Relaxed structures from a DFT study of one Ca atom on free-standing monolayer 1H-MoS2 with three empty S columns about one ring

They can include metastable forms and reference structures, such as a clean host or a free molecule. Learned potentials proposed many of the starting structures, and made any amorphous part.

A slab (CaMo27S48), relaxed in r2SCAN+rVV10:
76
Lattice="14.2758 8.2421 0 -14.2758 8.2421 0 0 0 17" pbc="T T F"
S -0.039 3.312 6.441
S 11.385 6.627 6.425
S 1.588 11.936 6.4
S -1.527 11.986 6.422
S 2.918 14.771 6.409
S 3.122 3.545 6.495
S -3.152 3.59 6.473
S -6.363 3.682 6.485
S 6.364 3.674 6.495
S -1.587 6.329 6.484
S 1.57 6.297 6.489
S -4.783 6.416 6.484
S 4.776 6.385 6.489
S -8.024 6.462 6.497
S 8.03 6.463 6.502
S -0.001 9.124 6.465
S 3.168 9.126 6.471
S -9.646 9.17 6.498
S -6.357 9.189 6.49
S -3.16 9.166 6.474
S 6.359 9.162 6.484
S 9.615 9.193 6.487
S 4.73 11.933 6.468
S -4.676 11.985 6.485
Mo 0.088 12.964 7.887
Mo -0.231 1.594 8.024
Mo -3.065 1.8 8.025
Mo 1.536 4.413 8.029
Mo -1.57 4.451 8.026
Mo 4.747 4.546 8.036
Mo -7.974 4.607 8.028
Mo -4.764 4.574 8.032
Mo 7.987 4.619 8.033
Mo -3.171 7.311 8.027
Mo -0.005 7.268 8.022
Mo 3.163 7.279 8.029
Mo 6.381 7.332 8.041
Mo -9.68 7.359 8.036
Mo -6.382 7.35 8.038
Mo 9.673 7.393 8.038
Mo 12.88 7.699 7.951
Mo -11.249 9.978 8.027
Mo -7.964 10.081 8.039
Mo -4.728 10.12 8.028
Mo -1.557 10.101 8.003
Mo 1.576 10.074 8
Mo 4.743 10.082 8.025
Mo 7.948 10.091 8.037
Mo 3.112 12.89 7.991
Mo -3.034 12.964 7.991
Mo 1.299 15.434 7.959
S -1.47 12.047 9.51
S 1.533 12 9.518
S -0.046 3.316 9.61
S 3.117 3.541 9.563
S -3.148 3.588 9.578
S -6.368 3.687 9.58
S 6.367 3.677 9.579
S -1.583 6.332 9.565
S 1.565 6.301 9.564
S -4.775 6.416 9.581
S 4.766 6.387 9.582
S -8.029 6.453 9.572
S 8.033 6.455 9.577
S 11.506 6.666 9.6
S 0.002 9.139 9.552
S 3.149 9.145 9.566
S -9.656 9.167 9.574
S -6.347 9.194 9.581
S -3.143 9.179 9.566
S 6.349 9.173 9.585
S 9.62 9.198 9.581
S 4.698 11.947 9.562
S -4.645 11.999 9.552
S 2.826 14.768 9.597
Ca -0.08 14.322 10.6

A slab (CaMo27S48), relaxed in r2SCAN+rVV10:
76
Lattice="14.2758 8.2421 0 -14.2758 8.2421 0 0 0 17" pbc="T T F"
S -0.065 3.296 6.426
S 3.115 3.558 6.422
S -11.35 6.557 6.409
S 11.37 6.606 6.441
S -9.56 9.127 6.4
S -3.172 3.547 6.488
S -1.6 6.284 6.503
S 1.541 6.285 6.485
S -7.987 6.408 6.468
S -4.773 6.381 6.484
S 4.74 6.381 6.474
S 7.983 6.438 6.484
S -3.159 9.142 6.49
S -0.018 9.122 6.495
S 3.121 9.138 6.491
S -6.337 9.164 6.471
S 6.31 9.162 6.484
S 9.573 9.163 6.473
S -7.92 11.909 6.465
S 4.65 11.946 6.497
S 7.888 11.898 6.485
S -4.686 11.962 6.49
S -1.526 11.995 6.495
S 1.494 11.997 6.498
Mo -11.2 9.913 7.887
Mo -0.243 1.466 7.951
Mo -1.583 4.396 8.038
Mo 1.514 4.373 7.991
Mo -4.783 4.541 8.037
Mo 4.732 4.526 8.003
Mo 7.961 4.598 8.022
Mo -0.024 7.244 8.034
Mo -9.624 7.33 7.99
Mo -6.377 7.321 8.025
Mo -3.177 7.278 8.041
Mo 3.13 7.263 8.028
Mo 6.341 7.318 8.027
Mo 9.618 7.362 8.027
Mo -12.733 7.628 7.959
Mo 12.76 7.633 8.024
Mo 11.165 9.982 8.025
Mo -7.953 10.068 8
Mo -4.74 10.092 8.029
Mo -1.581 10.087 8.036
Mo 1.546 10.085 8.039
Mo 4.701 10.08 8.038
Mo 7.914 10.067 8.032
Mo 6.281 12.83 8.028
Mo -3.072 12.934 8.029
Mo 3.045 12.932 8.036
Mo -0.008 12.982 8.027
S 3.09 3.477 9.51
S -9.643 9.143 9.518
S -0.038 3.172 9.6
S -3.173 3.54 9.582
S -1.591 6.286 9.577
S 1.544 6.251 9.552
S -8.015 6.428 9.562
S -4.787 6.385 9.586
S 4.737 6.361 9.566
S 7.983 6.433 9.565
S -11.393 6.638 9.598
S 11.363 6.61 9.61
S -3.166 9.149 9.582
S -0.019 9.118 9.579
S 3.122 9.128 9.581
S -6.362 9.17 9.566
S 6.314 9.155 9.581
S 9.576 9.16 9.579
S -7.931 11.899 9.552
S 7.881 11.899 9.58
S -4.692 11.964 9.564
S -1.526 12.001 9.563
S 1.491 12.007 9.573
S 4.655 11.955 9.572
Ca 1.815 1.137 10.6

A slab (CaMo27S48), relaxed in r2SCAN+rVV10:
76
Lattice="14.2758 8.2421 0 -14.2758 8.2421 0 0 0 17" pbc="T T F"
S -11.314 6.622 6.423
S 11.312 6.622 6.422
S -1.552 12.002 6.424
S 1.55 12.002 6.424
S 0 3.241 6.454
S -3.136 3.537 6.491
S 3.134 3.537 6.491
S -6.36 3.679 6.496
S 6.358 3.679 6.496
S -1.569 6.287 6.498
S 1.568 6.287 6.498
S -4.756 6.395 6.493
S 4.754 6.395 6.493
S -7.984 6.459 6.502
S 7.983 6.459 6.502
S -0.001 9.132 6.474
S -9.594 9.175 6.495
S -6.337 9.181 6.494
S -3.149 9.153 6.482
S 3.148 9.153 6.483
S 6.335 9.181 6.494
S 9.593 9.176 6.495
S -4.702 11.974 6.484
S 4.7 11.974 6.485
Mo 0 13.032 7.88
Mo 0.001 1.471 8.021
Mo -1.55 4.386 8.034
Mo 1.549 4.387 8.034
Mo -7.968 4.617 8.038
Mo -4.747 4.551 8.042
Mo 4.746 4.551 8.042
Mo 7.966 4.617 8.038
Mo -6.352 7.342 8.047
Mo -3.148 7.29 8.035
Mo -0.001 7.259 8.028
Mo 3.147 7.29 8.036
Mo 6.351 7.342 8.047
Mo -9.617 7.367 8.048
Mo 9.615 7.367 8.048
Mo -12.75 7.61 7.985
Mo 12.749 7.61 7.984
Mo -11.206 9.961 8.033
Mo 11.205 9.961 8.033
Mo -7.937 10.089 8.045
Mo -4.722 10.11 8.033
Mo -1.56 10.113 8.005
Mo 1.559 10.113 8.005
Mo 4.721 10.11 8.033
Mo 7.935 10.089 8.045
Mo -3.076 12.961 7.994
Mo 3.075 12.961 7.994
S -1.492 12.077 9.504
S 1.491 12.077 9.505
S -0.001 3.237 9.604
S -3.129 3.537 9.579
S 3.128 3.537 9.579
S -6.364 3.683 9.588
S 6.363 3.683 9.588
S -1.564 6.289 9.567
S 1.563 6.29 9.567
S -7.986 6.449 9.589
S -4.746 6.396 9.59
S 4.745 6.396 9.59
S 7.985 6.449 9.589
S -11.406 6.624 9.625
S 11.405 6.624 9.623
S -9.601 9.181 9.591
S -6.326 9.189 9.591
S -3.13 9.171 9.568
S -0.001 9.151 9.552
S 3.128 9.171 9.568
S 6.324 9.189 9.591
S 9.6 9.181 9.591
S -4.667 11.988 9.559
S 4.666 11.989 9.559
Ca -0.006 14.394 10.578

A slab (CaMo27S48), relaxed in r2SCAN+rVV10:
76
Lattice="14.2758 8.2421 0 -14.2758 8.2421 0 0 0 17" pbc="T T F"
S 0.045 3.31 6.426
S -3.134 3.572 6.422
S -11.39 6.619 6.442
S 11.331 6.571 6.409
S 9.541 9.141 6.4
S 3.152 3.561 6.488
S -6.375 3.681 6.465
S -1.56 6.299 6.485
S 1.581 6.298 6.503
S -4.759 6.395 6.474
S 4.753 6.395 6.485
S 7.967 6.422 6.468
S -8.003 6.451 6.485
S -0.001 9.135 6.496
S -9.593 9.176 6.473
S -6.329 9.176 6.484
S -3.141 9.152 6.491
S 3.14 9.155 6.491
S 6.318 9.177 6.472
S -7.907 11.911 6.486
S -4.669 11.96 6.497
S -1.512 12.01 6.498
S 1.507 12.008 6.496
S 4.666 11.975 6.491
Mo 11.181 9.927 7.887
Mo 0.225 1.48 7.952
Mo -1.534 4.387 7.991
Mo 1.564 4.41 8.039
Mo -4.752 4.54 8.004
Mo -7.981 4.612 8.022
Mo 4.763 4.555 8.037
Mo -6.36 7.332 8.028
Mo -3.149 7.277 8.029
Mo 0.005 7.257 8.035
Mo 3.158 7.291 8.043
Mo 6.358 7.335 8.026
Mo 9.606 7.344 7.99
Mo -9.638 7.376 8.027
Mo -12.782 7.645 8.025
Mo 12.715 7.643 7.958
Mo -11.186 9.996 8.025
Mo -7.934 10.08 8.032
Mo -4.721 10.094 8.038
Mo -1.565 10.098 8.04
Mo 1.562 10.1 8.037
Mo 4.721 10.105 8.031
Mo 7.934 10.082 8
Mo -6.3 12.843 8.028
Mo -3.064 12.946 8.036
Mo 3.052 12.947 8.03
Mo -0.011 12.995 8.027
S -3.11 3.491 9.51
S 9.624 9.157 9.519
S 0.018 3.186 9.601
S 3.154 3.554 9.582
S -1.563 6.265 9.553
S 1.572 6.3 9.578
S -8.002 6.447 9.566
S -4.757 6.375 9.566
S 4.768 6.398 9.586
S 7.997 6.442 9.563
S -11.382 6.624 9.611
S 11.375 6.652 9.597
S -3.142 9.141 9.581
S 0 9.132 9.58
S -9.596 9.174 9.579
S -6.333 9.169 9.582
S 3.147 9.163 9.584
S 6.344 9.184 9.567
S -7.9 11.913 9.58
S 7.912 11.913 9.552
S -4.674 11.969 9.572
S -1.511 12.02 9.574
S 1.507 12.014 9.564
S 4.673 11.978 9.565
Ca -1.832 1.153 10.6

A slab (CaMo27S48), relaxed in r2SCAN+rVV10:
76
Lattice="14.2758 8.2421 0 -14.2758 8.2421 0 0 0 17" pbc="T T F"
S -3.238 3.733 5.856
S -1.658 6.45 5.931
S 6.288 9.226 5.946
S 9.473 9.187 5.858
S -2.941 14.78 5.924
S 3.069 3.68 5.976
S 6.3 3.709 6.024
S -6.413 3.763 5.965
S 1.563 6.392 5.989
S -8.068 6.518 6.04
S -4.855 6.503 5.992
S 4.729 6.474 5.983
S 7.967 6.475 5.975
S -3.235 9.236 5.979
S -0.049 9.207 5.97
S 3.109 9.226 5.967
S -6.442 9.252 6.04
S -4.772 11.982 5.995
S -1.591 12.011 5.972
S 1.457 12.04 5.988
S 4.651 12.009 5.992
S -11.35 6.584 6.07
S -9.654 9.231 6.117
S -0.016 3.148 6.716
Mo -3.28 1.913 7.365
Mo -1.647 4.609 7.419
Mo -4.784 4.643 7.499
Mo -8.007 4.656 7.546
Mo 7.926 4.656 7.546
Mo -0.048 7.347 7.503
Mo -3.232 7.394 7.526
Mo 3.134 7.396 7.537
Mo 6.343 7.403 7.511
Mo 9.616 7.43 7.48
Mo -1.629 10.129 7.528
Mo 1.521 10.142 7.529
Mo 4.703 10.143 7.516
Mo 7.903 10.131 7.468
Mo -3.159 12.91 7.535
Mo -1.339 15.301 7.542
Mo 1.573 4.613 7.571
Mo 4.718 4.658 7.552
Mo -9.636 7.393 7.648
Mo -6.43 7.401 7.576
Mo -8.012 10.152 7.616
Mo -4.799 10.151 7.561
Mo 3.025 12.909 7.55
Mo -0.103 12.966 7.563
Mo 3.157 1.978 7.693
Mo 1.327 15.433 7.677
S -3.072 3.629 9.03
S -6.369 3.708 9.048
S -1.62 6.398 9.028
S 7.994 6.527 9.044
S 9.575 9.237 9.002
Ca -0.615 1.727 9.112
S 6.319 3.783 9.117
S -7.995 6.452 9.139
S -4.798 6.454 9.084
S 1.519 6.465 9.088
S 4.752 6.51 9.082
S 11.309 6.559 9.105
S -6.387 9.237 9.133
S -3.204 9.213 9.097
S -0.049 9.184 9.062
S 3.122 9.234 9.082
S 6.334 9.237 9.052
S -4.759 12.004 9.1
S -1.603 11.995 9.106
S 1.46 12.002 9.111
S 4.668 11.963 9.074
S 3.115 3.802 9.169
S -9.633 9.191 9.315
S 3.073 14.66 9.288
Mo -12.003 8.631 9.534
S 0.967 1.127 11.144

A slab (CaMo27S48), relaxed in r2SCAN+rVV10:
76
Lattice="14.2758 8.2421 0 -14.2758 8.2421 0 0 0 17" pbc="T T F"
S 0.018 3.437 5.893
S -3.214 3.683 5.868
S 7.853 6.45 5.941
S 9.434 9.174 5.882
S 3.086 3.62 5.973
S 6.276 3.68 5.976
S -4.846 6.424 5.961
S -1.623 6.36 5.983
S 1.518 6.396 6.007
S 4.662 6.43 5.991
S -8.082 6.451 6.014
S -9.697 9.193 5.996
S -6.434 9.178 5.98
S -3.241 9.157 5.997
S -0.059 9.18 6.042
S 6.225 9.199 6.014
S -4.758 11.934 6
S 7.816 11.909 5.992
S -1.646 11.992 5.999
S 3.049 9.196 6.06
S 1.469 11.98 6.137
S 4.598 11.973 6.068
S 2.865 14.79 6.109
S 11.514 6.665 6.667
Mo 9.456 7.343 7.428
Mo 10.967 10.141 7.405
Mo 0.34 1.753 7.464
Mo -1.619 4.447 7.48
Mo 1.517 4.521 7.526
Mo -4.816 4.578 7.493
Mo 4.689 4.589 7.536
Mo 7.883 4.606 7.513
Mo -6.434 7.343 7.532
Mo -3.24 7.294 7.523
Mo 6.257 7.343 7.541
Mo -8.024 10.098 7.538
Mo 7.869 10.058 7.531
Mo 3 1.859 7.557
Mo -0.068 7.296 7.559
Mo 3.088 7.321 7.577
Mo -9.672 7.41 7.577
Mo -4.839 10.075 7.551
Mo -1.676 10.073 7.569
Mo 1.484 10.1 7.639
Mo 4.655 10.108 7.599
Mo -3.22 12.823 7.581
Mo 6.243 12.85 7.57
Mo -12.676 7.67 7.728
Mo -0.117 12.743 7.718
Mo 3.053 12.892 7.68
S -3.202 3.599 9.03
S 7.922 6.436 9.042
S -0.025 3.371 9.068
S 3.081 3.637 9.109
S 6.294 3.691 9.072
S -1.652 6.296 9.051
S -4.832 6.391 9.067
S 1.498 6.35 9.108
S 4.697 6.406 9.111
S -8.024 6.464 9.096
Ca 12.445 7.892 9.084
S -3.263 9.116 9.097
S -0.118 9.12 9.135
S 9.594 9.061 9.068
S -9.667 9.234 9.116
S -6.438 9.169 9.094
S 6.289 9.164 9.107
S -4.848 11.94 9.104
S 7.888 11.904 9.072
S 3.087 9.147 9.155
S -1.746 11.892 9.185
S 4.696 11.939 9.163
S -11.159 6.495 9.332
S 1.517 11.973 9.346
Mo 0.796 14.3 9.552
S -0.513 15.088 11.132

A slab (CaMo27S48), relaxed in r2SCAN+rVV10:
76
Lattice="14.2758 8.2421 0 -14.2758 8.2421 0 0 0 17" pbc="T T F"
S -3.224 3.817 6.222
S -11.17 6.521 6.178
S 3.082 3.68 6.317
S -6.39 3.775 6.345
S -1.638 6.441 6.32
S 1.577 6.355 6.349
S 4.776 6.476 6.337
S -3.211 9.22 6.33
S -0.019 9.169 6.312
S 3.159 9.192 6.313
S 6.337 9.235 6.324
S 9.526 9.227 6.267
S -1.602 11.972 6.288
S 1.512 11.963 6.274
S 4.702 11.978 6.326
S -2.868 14.804 6.346
S 6.346 3.75 6.359
S -8.028 6.533 6.387
S -4.833 6.517 6.365
S 8.034 6.515 6.355
S -6.379 9.249 6.368
S -9.601 9.268 6.39
S -4.73 12.002 6.353
S -0.114 3.049 7.23
Mo 1.313 15.236 7.62
Mo -3.26 2.05 7.765
Mo -1.661 4.608 7.831
Mo -0.056 12.893 7.822
Mo 3.063 12.9 7.824
Mo 1.55 4.544 7.901
Mo -8.007 4.672 7.9
Mo -4.783 4.678 7.892
Mo 4.741 4.658 7.891
Mo 7.967 4.676 7.899
Mo -0.019 7.332 7.866
Mo -6.41 7.421 7.932
Mo -3.214 7.402 7.902
Mo 3.167 7.37 7.886
Mo 6.381 7.411 7.883
Mo -9.649 7.452 7.924
Mo 9.677 7.457 7.877
Mo -1.599 10.107 7.867
Mo 1.558 10.107 7.857
Mo 4.729 10.14 7.878
Mo -7.947 10.171 7.926
Mo -4.763 10.159 7.91
Mo 7.93 10.154 7.864
Mo -3.116 12.914 7.899
Mo -1.177 15.255 7.905
Mo 3.155 1.933 7.971
Mo -12.632 8.649 9.311
S -6.385 3.748 9.431
S -1.593 6.422 9.414
S 1.551 6.402 9.422
S 4.777 6.492 9.436
S 8.036 6.534 9.415
S -0.011 9.173 9.408
S 3.143 9.21 9.43
S 6.345 9.243 9.427
S 9.589 9.276 9.402
S -1.538 11.97 9.425
S 1.51 11.984 9.4
S 4.654 11.996 9.415
S -3.1 3.718 9.463
S 3.111 3.74 9.478
S 6.349 3.782 9.45
S -8.045 6.504 9.465
S -4.799 6.492 9.465
S -3.174 9.228 9.457
S -9.569 9.268 9.515
S -6.363 9.258 9.481
S -4.726 12.008 9.455
S -2.89 14.783 9.502
S 2.877 14.821 9.469
Ca 12.236 9.043 10.403
S 0.421 1.543 10.822

A slab (CaMo27S48), relaxed in r2SCAN+rVV10:
76
Lattice="14.2758 8.2421 0 -14.2758 8.2421 0 0 0 17" pbc="T T F"
Ca 12.436 9.256 6.473
S 0.028 3.27 7.28
S 3.148 3.544 7.31
S 1.593 6.313 7.315
S -8.018 6.43 7.336
S -4.769 6.37 7.339
S 4.799 6.377 7.314
S -3.151 9.113 7.314
S 0.011 9.1 7.316
S 3.17 9.135 7.313
S -9.641 9.158 7.325
S -6.353 9.152 7.317
S 6.366 9.156 7.336
S -7.894 11.896 7.318
S -4.675 11.934 7.32
S -1.514 11.936 7.309
S 4.692 11.941 7.335
S 1.529 11.953 7.309
S -2.766 14.824 7.285
S 2.894 14.783 7.281
S -3.123 3.537 7.386
S -1.562 6.268 7.353
S 8.067 6.435 7.354
S 9.639 9.156 7.389
S 7.922 11.895 7.361
Mo 0.309 1.592 8.896
Mo 3.003 1.761 8.869
Mo -1.543 4.397 8.914
Mo 1.571 4.446 8.855
Mo 4.772 4.535 8.86
Mo -4.75 4.554 8.915
Mo 0.019 7.247 8.868
Mo -6.379 7.321 8.873
Mo -3.158 7.269 8.877
Mo 3.185 7.276 8.858
Mo 6.394 7.312 8.874
Mo -9.659 7.359 8.869
Mo 9.702 7.358 8.912
Mo -1.562 10.045 8.86
Mo -7.956 10.065 8.864
Mo -4.727 10.068 8.86
Mo 1.576 10.058 8.862
Mo 4.74 10.074 8.87
Mo 7.944 10.056 8.914
Mo -6.278 12.82 8.868
Mo 6.295 12.834 8.882
Mo -3.052 12.888 8.857
Mo -0.001 12.902 8.864
Mo 3.06 12.89 8.866
Mo -1.112 15.382 8.9
Mo 1.32 15.528 8.87
Mo 11.096 10.075 9.051
S 3.143 3.552 10.411
S -1.554 6.305 10.42
S 1.602 6.307 10.404
S -8.023 6.44 10.413
S -4.777 6.409 10.433
S 4.785 6.37 10.413
S 8.04 6.413 10.415
S -3.15 9.129 10.416
S 0.011 9.107 10.41
S 3.161 9.128 10.413
S 6.329 9.144 10.432
S -9.641 9.162 10.412
S -6.351 9.164 10.414
S -7.901 11.894 10.409
S -4.664 11.931 10.401
S -1.519 11.94 10.411
S 4.679 11.939 10.41
S 7.896 11.908 10.443
S 1.524 11.951 10.42
S -2.821 14.77 10.449
S 0.063 3.331 10.453
S -3.151 3.657 10.527
S 9.523 9.121 10.52
S 2.89 14.781 10.456

A slab (CaMo27S48), relaxed in r2SCAN+rVV10:
76
Lattice="14.2758 8.2421 0 -14.2758 8.2421 0 0 0 17" pbc="T T F"
S 9.359 9.125 6.223
S 3.043 14.655 6.181
S 0.021 3.323 6.349
S -3.228 3.622 6.269
S 3.106 3.643 6.291
S 6.325 3.674 6.314
S -8.022 6.423 6.329
S -4.83 6.379 6.326
S 4.685 6.412 6.333
S 7.879 6.439 6.321
S -3.221 9.109 6.339
S -9.605 9.194 6.277
S -6.382 9.152 6.316
S 7.811 11.888 6.347
S -1.646 11.974 6.318
S -1.625 6.269 6.358
S 1.517 6.337 6.356
S -0.074 9.113 6.361
S 3.076 9.142 6.37
S 6.216 9.169 6.366
S -4.716 11.94 6.351
S 1.449 11.922 6.391
S 4.603 11.927 6.389
S 11.577 6.814 7.227
Mo -12.538 7.729 7.623
Mo 3.081 1.843 7.825
Mo -9.64 7.381 7.827
Mo 9.455 7.375 7.831
Mo 10.872 10.041 7.765
Mo 0.474 1.635 7.909
Mo -1.619 4.376 7.879
Mo -4.829 4.54 7.865
Mo 1.534 4.484 7.902
Mo 4.723 4.573 7.869
Mo 7.916 4.592 7.867
Mo -0.066 7.247 7.902
Mo -6.417 7.318 7.88
Mo -3.228 7.252 7.886
Mo 3.096 7.287 7.913
Mo 6.258 7.324 7.904
Mo -1.664 10.049 7.893
Mo 1.494 10.039 7.928
Mo 7.834 10.045 7.894
Mo -7.974 10.081 7.859
Mo -4.8 10.056 7.888
Mo 4.644 10.083 7.934
Mo 6.226 12.84 7.902
Mo -3.161 12.869 7.902
Mo 2.997 12.873 7.926
Mo -0.097 12.785 7.972
Mo 0.467 14.855 9.314
S -3.239 3.542 9.404
S 3.14 3.589 9.428
S 6.326 3.665 9.41
S -1.641 6.258 9.418
S -4.833 6.367 9.429
S 7.918 6.41 9.416
S -8.062 6.455 9.418
S -3.234 9.102 9.439
S -9.624 9.184 9.402
S -6.405 9.157 9.432
S -4.769 11.94 9.424
S 7.837 11.897 9.432
S 0.028 3.353 9.505
S 1.513 6.331 9.458
S 4.697 6.376 9.459
S -11.397 6.582 9.471
S -0.101 9.095 9.453
S 3.076 9.124 9.483
S 9.508 9.067 9.463
S 6.255 9.152 9.467
S -1.684 11.92 9.479
S 1.464 11.895 9.517
S 4.621 11.957 9.467
Ca -1.714 1.365 10.405
S -1.135 15.344 10.819

A slab (CaMo27S48), relaxed in r2SCAN+rVV10:
76
Lattice="14.2758 8.2421 0 -14.2758 8.2421 0 0 0 17" pbc="T T F"
S -0.02 3.364 6.409
S -3.14 3.629 6.4
S 9.62 9.149 6.421
S -2.837 14.769 6.424
S 2.855 14.774 6.439
S 3.122 3.525 6.497
S 1.588 6.284 6.496
S -8.033 6.433 6.488
S -4.784 6.402 6.47
S -1.573 6.351 6.467
S 4.784 6.364 6.489
S 8.046 6.422 6.483
S -3.157 9.148 6.483
S 0.011 9.112 6.484
S 3.169 9.114 6.482
S 6.363 9.144 6.472
S -9.642 9.153 6.494
S -6.354 9.166 6.488
S -7.908 11.896 6.493
S -4.659 11.944 6.5
S 1.537 11.94 6.471
S 4.692 11.926 6.482
S 7.906 11.901 6.464
S -1.502 11.952 6.486
Mo -3.002 1.816 7.887
Mo -1.161 15.531 7.948
Mo -0.254 1.632 7.96
Mo 1.537 4.401 8.035
Mo -1.553 4.471 7.99
Mo 4.752 4.526 8.038
Mo -4.759 4.55 7.999
Mo -9.681 7.345 8.028
Mo -6.386 7.321 8.028
Mo -3.168 7.288 8.024
Mo 0.008 7.255 8.027
Mo 3.179 7.262 8.037
Mo 6.404 7.309 8.026
Mo 9.716 7.355 7.989
Mo -11.256 9.974 8.026
Mo -7.962 10.06 8.035
Mo -4.731 10.082 8.04
Mo -1.558 10.06 8.035
Mo 1.584 10.051 8.03
Mo 4.751 10.062 8.026
Mo 7.973 10.065 8.002
Mo -6.277 12.829 8.032
Mo 6.296 12.826 8.02
Mo -3.032 12.903 8.036
Mo 0.031 12.911 8.022
Mo 3.074 12.879 8.025
Mo 1.272 15.47 8.021
S -3.114 3.549 9.518
S 9.701 9.167 9.509
S -0.069 3.287 9.598
S 3.115 3.518 9.572
S -1.576 6.317 9.562
S 1.579 6.284 9.571
S -8.032 6.426 9.563
S -4.777 6.377 9.565
S 4.793 6.37 9.579
S 8.074 6.441 9.55
S -3.153 9.135 9.584
S 0.014 9.106 9.578
S 3.173 9.121 9.58
S -9.647 9.15 9.562
S -6.357 9.156 9.581
S 6.381 9.152 9.564
S -7.903 11.897 9.578
S 1.537 11.944 9.576
S 4.696 11.927 9.564
S 7.92 11.896 9.551
S -4.664 11.951 9.575
S -1.496 11.954 9.579
S 2.853 14.766 9.608
S -2.742 14.854 9.597
Ca 12.362 9.229 10.6

A slab (CaMo27S48), relaxed in r2SCAN+rVV10:
76
Lattice="14.2758 8.2421 0 -14.2758 8.2421 0 0 0 17" pbc="T T F"
Ca 1.951 1.262 6.368
S 0.05 3.291 7.449
S -1.612 6.341 7.4
S 1.581 6.386 7.404
S -11.492 6.656 7.414
S -3.202 9.179 7.425
S -0.023 9.191 7.407
S 3.147 9.205 7.445
S -1.561 12.016 7.437
S 1.474 12.037 7.447
S -3.139 3.596 7.483
S 3.117 3.642 7.477
S -6.38 3.705 7.488
S 6.329 3.726 7.494
S -4.82 6.422 7.454
S -8.082 6.488 7.489
S 4.771 6.451 7.482
S 8.003 6.494 7.516
S 11.32 6.568 7.484
S -9.698 9.232 7.497
S -6.41 9.206 7.462
S 6.347 9.22 7.492
S 9.62 9.203 7.541
S -4.756 11.973 7.467
S 4.655 12.007 7.476
Mo -1.497 4.51 8.932
Mo 1.488 4.56 8.945
Mo -0.023 7.318 8.932
Mo -8.013 4.647 9.023
Mo -4.757 4.6 9.013
Mo 4.729 4.624 9.037
Mo 7.942 4.634 9.037
Mo -3.19 7.322 8.969
Mo 3.142 7.349 8.995
Mo -9.722 7.431 9.032
Mo -6.423 7.37 9.008
Mo 6.354 7.384 9.042
Mo -7.991 10.131 9.032
Mo -4.777 10.106 8.996
Mo -1.601 10.106 8.967
Mo 1.536 10.129 8.978
Mo 4.707 10.145 9.014
Mo 7.945 10.121 9.047
Mo -3.128 12.888 9.007
Mo -0.058 12.98 9.012
Mo 3.01 12.963 8.997
Mo 1.211 15.634 9.013
Mo 0.412 1.632 9.114
Mo -3.077 1.841 9.105
Mo 3.02 1.908 9.13
Mo 9.628 7.398 9.077
Mo -1.357 15.425 9.077
S -1.279 0.861 10.507
S -1.549 6.343 10.489
S -4.787 6.446 10.543
S 1.496 6.377 10.514
S -3.174 9.164 10.526
S -0.032 9.156 10.502
S 3.111 9.202 10.546
S -1.556 11.965 10.544
S 1.48 12.014 10.548
S 4.632 12.01 10.549
S -6.374 3.73 10.572
S -3.06 3.695 10.561
S 3.003 3.721 10.61
S 6.322 3.713 10.586
S -8.065 6.491 10.554
S 4.732 6.463 10.577
S 7.978 6.472 10.594
S -9.635 9.219 10.61
S -6.382 9.201 10.56
S 6.317 9.231 10.582
S 9.583 9.229 10.624
S -4.732 11.94 10.559
S -2.972 14.672 10.632
S 2.806 14.856 10.577
